compound  method  remark  result
cadmium(0001)–monolayer platinum disulfide interface  r2SCAN+rVV10 with HSE06 band edges  this method failed a lab check: a barrier's change between two contacts, against spectra  electron Schottky barrier 0.605 eV; hole Schottky barrier 2.05 eV
MoTeSe on MoSTe  r2SCAN+rVV10 with HSE06 band edges  -  conduction-band offset (MoTeSe minus MoSTe) -0.825 eV
tungsten disulfide (0001) (P63/mmc) contacted by tungsten disilicide (001) (I4/mmm)  r2SCAN+rVV10 with HSE06 band edges  this method failed a lab check: a barrier's change between two metals on one substrate  electron Schottky barrier 0.744 eV; hole Schottky barrier 0.760 eV
rhombohedral trifluoride-type aluminum fluoride (01−12) with a lead(111) overlayer  r2SCAN+rVV10  -  interfacial distance 2.82 angstrom
monoclinic tungsten trioxide-type tungsten trioxide (010) with a gold(111) overlayer  r2SCAN+rVV10 with HSE06 band edges  -  electron Schottky barrier 0.279 eV
tantalum diboride (0001) (P6/mmm) on a lead(II) oxide (100) (Pbcm) substrate  r2SCAN+rVV10  this method failed a lab check: work of separation  ideal work of separation 1.41 J/m2
indium monosulfide (010) (Pnnm)/disilicon dinitride oxide (110) (Cmc21) heterojunction  r2SCAN+rVV10 with HSE06 band edges  -  valence-band offset (InS minus Si2N2O) 0.959 eV; conduction-band offset (InS minus Si2N2O) -3.80 eV
molybdenum ditelluride (0001) (P63/mmc) on an arsenic telluride (001) (C2/m) substrate, lattice match 2  r2SCAN+rVV10  -  ideal work of separation 0.296 J/m2; minimum atom–atom distance between film and substrate 3.50 angstrom; interface dipole -0.141 eV
junction between Si0.25Ge0.75 and silicon (substrate: Si(001))  HSE06+SOC  -  conduction-band offset (Si minus Si0.25Ge0.75) -0.272 eV; valence-band offset (Si0.25Ge0.75 minus Si) 0.786 eV; calculated E_g(Si0.25Ge0.75) 0.608 eV; calculated E_g(Si) 1.12 eV
indium fluoride (0001) (R-3c)/calcium fluoride (111) (Fm-3m) heterojunction  r2SCAN+rVV10 with HSE06 band edges  -  valence-band offset (InF3 minus CaF2) -0.818 eV; conduction-band offset (InF3 minus CaF2) -3.87 eV
RbLuS2(0001) (R-3m) on an indium nitride (10-10) (P63mc) substrate  r2SCAN+rVV10  -  ideal work of separation 0.363 J/m2; minimum atom–atom distance between film and substrate 3.15 angstrom; interface dipole -2.98 eV
aluminum oxychloride/tin diselenide bilayer  HSE06 with r2SCAN's spin-orbit shift  -  calculated E_g(SnSe2) 1.45 eV; calculated E_g(AlOCl) 7.51 eV
Im-3m W(110) on P63/mmc ScTe(10-10)  r2SCAN+rVV10  -  ideal work of separation 1.48 J/m2; minimum atom–atom distance between film and substrate 2.70 angstrom; ΔΦ (W relative to ScTe) 1.37 eV
P42/mnm MgSb2O6(001) on I41/a CaWO4(101)  r2SCAN+rVV10 with HSE06 band edges  -  valence-band offset (MgSb2O6 minus CaWO4) 0.257 eV; conduction-band offset (MgSb2O6 minus CaWO4) -2.05 eV
lanthanum nitride (100) (Fm-3m)/calcium titanate (010) (Pnma) heterojunction  r2SCAN+rVV10 with HSE06 band edges  -  valence-band offset (LaN minus CaTiO3) 1.78 eV; conduction-band offset (LaN minus CaTiO3) -1.51 eV
silicon nitride (10-10) (P63/m)/lead sulfide (100) (Fm-3m) heterojunction  r2SCAN+rVV10 with HSE06 band edges  -  valence-band offset (Si3N4 minus PbS) -2.36 eV; conduction-band offset (Si3N4 minus PbS) 2.98 eV